Calculations on In5AlP4Sb2 in P3m1, trigonal with DFT (PBEsol) yield a lowest ω_opt(Γ) (< 0 if imaginary) of 24.38 cm-1.